First-principles data

r²SCAN predicts that PdAgZnGa (F4̄3m, no. 216) has a C11 of 144 GPa, a C12 of 127 GPa and a C44 of 61.6 GPa.
r²SCAN predicts that CrFe₄Rh (F4̄3m, no. 216) has a C11 of 247 GPa, a C12 of 119 GPa and a C44 of 114 GPa.
r2SCAN+rVV10 gives ScPSe2S2 (P-1) a C24 of -2.3 GPa, a C25 of 0.5 GPa, a C26 of -1.5 GPa, a C34 of 3.4 GPa, a C35 of 1.7 GPa and a C36 of 2.4 GPa.
r²SCAN gives Sc₃TaMn₈ (P1, no. 1) a C45 of 0.1 GPa, a C46 of -0.5 GPa and a C56 of -7.7 GPa.